First-principles data

Calculations on Pd<sub>2</sub>PtTe<sub>6</sub>(10-10) in R-3, rhombohedral (8.1 Å film) with HISS yield a work function of 5.03 eV.

Calculations on F<sub>O</sub> (site 2 of 10) in Nb<sub>3</sub>TaO<sub>10</sub> in P1, triclinic (1 in 20) with r²SCAN yield a substitution energy of -0.72 eV.

Calculations on Zr substituting for Sc (8-fold site) in Sc5Te3 in P63/mcm (10% Zr) with r²SCAN+rVV10 yield a density of states within about 0.4 eV of the Fermi level of 0.754 states/eV per atom.

Calculations on spinel Ni<sub>2</sub>MnO<sub>4</sub> with GGA-PBEsol (remark: doubtful: two programs disagree under PBEsol) yield a net moment of 0.00 μB per atom.

With vdW-DF-C09, we obtain for CuAu<sub>2</sub>(10-10) in P-62m, hexagonal (13.0 Å film) a density of states within about 0.2 eV of the Fermi level of 0.296 states/eV per atom.

With r²SCAN, we obtain for HgSn<sub>2</sub>S<sub>3</sub> in I4/mmm, tetragonal a lattice constant a of 3.985 Å, a lattice constant c of 17.53 Å, a density of 6.373 g/cm³, a mean distance to the nearest neighbour of 2.821 Å and a shortest distance between two atoms of 2.818 Å.

With r²SCAN, we obtain for InPdPtCa(110) in F-43m, cubic (7.1 Å film) a density of states within about 0.2 eV of the Fermi level of 0.391 states/eV per atom.

Calculations on AlB2-type WB<sub>2</sub> with r²SCAN-L yield a density of states within about 0.4 eV of the Fermi level of 0.448 states/eV per atom.

Calculations on GaAlHf<sub>8</sub>Ge<sub>2</sub>B<sub>4</sub> in Imm2, orthorhombic with r²SCAN yield a volume of 17.4 Å³ per atom.

When V2O5 (Pmmn) is measured, a = 11.52 Å (oP14, on the paper's own axes). Calculations on alpha-V<sub>2</sub>O<sub>5</sub> in Pmmn, orthorhombic with GGA-PBEsol yield a lattice constant a of 3.537 Å, a lattice constant b of 11.51 Å and a lattice constant c of 4.369 Å.

When Pt3V (phase not stated) is measured, the ordered moment is 1 μB (for V, 1.7 K, atomically ordered). With r²SCAN+rVV10, we obtain for D022 Pt<sub>3</sub>V in I4/mmm, tetragonal a density of states within about 0.4 eV of the Fermi level of 0.848 states/eV per atom, a spin polarisation near the Fermi level of 35.84 % and a largest spin moment on one atom of 1.296 μB.

With r²SCAN, we obtain for Zn<sub>3</sub>MgHg<sub>2</sub>SSe<sub>5</sub> in Cm, monoclinic an energy of formation of -0.74 eV per atom.

Calculations on the (100) surface of MnCu4S5 in I-4 (8.1 Å film) with vdW-DF2 (remark: doubtful: it includes the strain energy of another functional's geometry) yield a surface energy of 0.85 J/m².

Calculations on a freestanding sheet of PtSnTiS<sub>6</sub> in R3, rhombohedral (3 layers) with HSE06+D3 yield a cleavage energy of 0.26 J/m².

Calculations on InClBr<sub>2</sub> in P1, triclinic with HSE06+D3 yield a calculated smallest direct gap of 4.156 eV.

With LDA, we obtain for SnCaO<sub>3</sub>(10-11) in R-3, rhombohedral (18.2 Å film) an electron affinity of 3.20 eV.